{"compound": "amorphous InGaZnO₄ with 6.9 OH groups/nm²", "system": "Cl atom (in ClMoO2; bonded to Mo; accepting an H bond from O) of the adsorbed product of the step O-H* + MoO2Cl2 → O-MoO2Cl* + HCl, θ = 0.86 nm⁻²", "method": "r2SCAN+rVV10", "remark": "one small patch, and a learned potential made the glass; the surface is metastable, as it has a lower form; the product may have lower forms", "d(Cl–Mo) [Å]": 2.34, "H···acceptor distance of the hydrogen bond accepted from O [Å]": 2.47, "perpendicular height above the outermost heavy atom of the adsorbate-free substrate [Å]": 1.3}
{"compound": "O-precovered Ru(0001) (0.25 ML, hcp sites, 2×2)", "system": "Cl atom (bonded to Mo; one of 2 alike) of intact adsorbed MoCl5, θ = 0.99 nm⁻²", "method": "r2SCAN+rVV10", "remark": "at best metastable, as a reacted form is lower", "d(Cl–Mo) [Å]": 2.32, "perpendicular height above the outermost heavy atom of the adsorbate-free substrate [Å]": 2.7}
{"compound": "bare CoSi2(111), ending in a Si-Co-Si trilayer", "system": "Cl atom (in Cl3Mo; bonded to Mo, and to Si of the surface; one of 3 alike) of reacted MoCl5 (split into Cl3Mo (on Co and Si), Cl (on Co and Si) and Cl (on Si)), coverage 0.91 per nm²", "method": "r2SCAN+rVV10", "remark": "other products may be lower", "d(Cl–Mo) [Å]": 2.70, "length of the Cl-Si bond to the substrate [Å]": 2.19, "perpendicular height above the outermost heavy atom of the adsorbate-free substrate [Å]": 2.3}
{"compound": "bare Co(0001) surface", "system": "Cl atom (bonded to Mo, and to 2 Co of the surface; one of 2 alike) of intact adsorbed MoCl5, θ = 1.19 nm⁻²", "method": "r2SCAN+rVV10", "remark": "at best metastable, as a reacted form is lower", "d(Cl–Mo) [Å]": 2.57, "closest Cl–Co contact distance to the surface [Å]": 2.33, "length of the longest bond from chlorine to surface cobalt [Å]": 2.52, "perpendicular height above the outermost heavy atom of the adsorbate-free substrate [Å]": 2.2}
{"compound": "bare W(110) surface", "system": "Cl atom (bonded to Mo, and to 3 W of the surface; one of 2 alike) of intact adsorbed MoCl5, θ = 0.88 nm⁻²", "method": "r2SCAN+rVV10", "remark": "may be in another magnetic state; at best metastable, as a reacted form is lower", "d(Cl–Mo) [Å]": 2.58, "closest Cl–W contact distance to the surface [Å]": 2.52, "length of the longest bond from chlorine to surface tungsten [Å]": 2.83, "perpendicular height above the outermost heavy atom of the adsorbate-free substrate [Å]": 2.1}
{"compound": "clean anatase TiO₂(101) surface", "system": "Cl atom (in ClMoO2; bonded to Mo, and to Ti of the surface) of the adsorbed product of the step MoO2Cl2 → MoO2Cl* + Cl*, θ = 0.86 nm⁻²", "method": "r2SCAN+rVV10", "remark": "the product may have lower forms", "d(Cl–Mo) [Å]": 2.30, "length of the Cl-Ti bond to the substrate [Å]": 2.88, "perpendicular height above the outermost heavy atom of the adsorbate-free substrate [Å]": 1.9}
{"compound": "clean GaAs(110) surface", "system": "Cl atom (in ClMoO2; bonded to Mo) of the adsorbed product of the step MoO2Cl2 → MoO2Cl* + Cl*, θ = 0.74 nm⁻²", "method": "r2SCAN+rVV10", "remark": "the product may have lower forms", "d(Cl–Mo) [Å]": 2.23, "perpendicular height above the outermost heavy atom of the adsorbate-free substrate [Å]": 3.3}
{"compound": "bare β-Ga2O3(010)", "system": "Cl atom (in ClMoO2; bonded to Mo, and to Ga of the surface) of the adsorbed product of the step MoO2Cl2 → MoO2Cl* + Cl*, coverage 0.73 per nm²", "method": "r2SCAN+rVV10", "remark": "the surface is metastable, as it has a lower form; the product may have lower forms", "d(Cl–Mo) [Å]": 2.63, "length of the Cl-Ga bond to the substrate [Å]": 2.26, "perpendicular height above the outermost heavy atom of the adsorbate-free substrate [Å]": 2.1}
{"compound": "hydroxylated α-cristobalite SiO₂(101) (single silanols, 4.9 OH/nm²)", "system": "Cl atom (in Cl4Mo; bonded to Mo; accepting 2 H bonds from O; one of 2 alike) of the adsorbed product of the step O-H* + MoCl5 → O-MoCl4* + HCl, θ = 0.61 nm⁻²", "method": "r2SCAN+rVV10", "remark": "the product may have lower forms", "d(Cl–Mo) [Å]": 2.39, "shortest d(H···A) of the accepted O–H···A hydrogen bonds [Å]": 2.28, "perpendicular height above the outermost heavy atom of the adsorbate-free substrate [Å]": 1.9}
{"compound": "clean NiAl(110) surface", "system": "Cl atom (bonded to Mo, and to Al of the surface; one of 2 alike) of intact adsorbed MoO2Cl2, θ = 1.08 nm⁻²", "method": "r2SCAN+rVV10", "d(Cl–Mo) [Å]": 2.57, "length of the Cl-Al bond to the substrate [Å]": 2.35, "perpendicular height above the outermost heavy atom of the adsorbate-free substrate [Å]": 2.5}
{"compound": "hydroxylated bixbyite Y₂O₃(111) substrate with 3.1 × 10¹⁴ bridging OH groups/cm²", "system": "Cl atom (in ClMoO2; bonded to Mo) of the adsorbed product of the step O-H* + MoO2Cl2 → O-MoO2Cl* + HCl, θ = 0.52 nm⁻²", "method": "r2SCAN+rVV10", "remark": "the product may have lower forms", "d(Cl–Mo) [Å]": 2.27, "perpendicular height above the outermost heavy atom of the adsorbate-free substrate [Å]": 3.8}
{"compound": "clean MgO(100) surface", "system": "Cl atom (bonded to Mo, and to Mg of the surface) of intact adsorbed MoO2Cl2, θ = 0.71 nm⁻²", "method": "r2SCAN+rVV10", "remark": "a bond of the surface opens", "d(Cl–Mo) [Å]": 2.45, "length of the Cl-Mg bond to the substrate [Å]": 2.56, "perpendicular height above the outermost heavy atom of the adsorbate-free substrate [Å]": 2.6}
{"compound": "bare GaN(10-10)", "system": "Cl atom (in ClMoO2; bonded to Mo, and to Ga of the surface) of the adsorbed product of the step MoO2Cl2 → MoO2Cl* + Cl*, coverage 1.01 per nm²", "method": "r2SCAN+rVV10", "remark": "the product may have lower forms", "d(Cl–Mo) [Å]": 2.53, "length of the Cl-Ga bond to the substrate [Å]": 2.35, "perpendicular height above the outermost heavy atom of the adsorbate-free substrate [Å]": 2.1}
{"compound": "NH₂/NH-terminated β-Si₃N₄(0001) with 6.0 NH₂ nm⁻² and 6.0 NH nm⁻²", "system": "Cl atom (in Cl3H3MoN2; bonded to Mo; one of 3 alike) of the adsorbed product of the step N-MoCl4* + N2H4 → N-MoCl3(NHNH2)* + HCl (earlier: MoCl5 binds at N-H and loses Cl as HCl), θ = 0.67 nm⁻²", "method": "r2SCAN+rVV10", "remark": "the product may have lower forms", "d(Cl–Mo) [Å]": 2.37, "perpendicular height above the outermost heavy atom of the adsorbate-free substrate [Å]": 2.3}
{"compound": "bare Cu(111)", "system": "Cl atom (bonded to Mo, and to Cu of the surface; one of 2 alike) of intact adsorbed MoCl5, coverage 1.14 per nm²", "method": "r2SCAN+rVV10", "d(Cl–Mo) [Å]": 2.43, "length of the Cl-Cu bond to the substrate [Å]": 2.33, "perpendicular height above the outermost heavy atom of the adsorbate-free substrate [Å]": 2.3}
{"compound": "bare Pt(111) surface", "system": "Cl atom (in Cl2MoO; bonded to Mo; one of 2 alike) of the adsorbed product of the step MoO2Cl2 → MoOCl2* + O*, θ = 0.94 nm⁻²", "method": "r2SCAN+rVV10", "remark": "the program warned about the relaxation's electronic state; the product may have lower forms", "d(Cl–Mo) [Å]": 2.28, "perpendicular height above the outermost heavy atom of the adsorbate-free substrate [Å]": 3.0}
{"compound": "pristine NiSi(010) in the Pnma setting with b as the smallest lattice parameter", "system": "Cl atom (bonded to Mo, and to Si of the surface; one of 2 alike) of intact adsorbed MoCl5, θ = 0.89 nm⁻²", "method": "r2SCAN+rVV10", "remark": "the thin slab distorts; the surface is metastable, as it has a lower form; partly dissociated, with a bond stretched by over 18%; at best metastable, as a reacted form is lower", "d(Cl–Mo) [Å]": 2.65, "length of the Cl-Si bond to the substrate [Å]": 2.21, "perpendicular height above the outermost heavy atom of the adsorbate-free substrate [Å]": 2.0}
{"compound": "clean TiN(100) surface", "system": "Cl atom (in ClMoO2; bonded to Mo, and to Ti of the surface) of the adsorbed product of the step MoO2Cl2 → MoO2Cl* + Cl*, θ = 0.86 nm⁻²", "method": "r2SCAN+rVV10", "remark": "the product may have lower forms", "d(Cl–Mo) [Å]": 2.40, "length of the Cl-Ti bond to the substrate [Å]": 2.57, "perpendicular height above the outermost heavy atom of the adsorbate-free substrate [Å]": 2.6}